First-principles data

Calculations on the Si-O hydrolysis step in acidic wet etching of SiO2 (modeled by the Si(OH)2F-OSi(OH)3 cluster) with aqueous H3O⁺ (4 further explicit waters, etchant at 1 mol/L, associative path) with PBE0-D3(BJ)/SMD//B3LYP-D4 (remark: this method missed its lab check; a structure keeps a stray imaginary mode; probably too high, as the hydronium must stay beside the bond) yield a G_rel of the 1st intermediate (adduct, T = 25 °C, referenced to separated reactants) of 41.9 kJ mol⁻¹.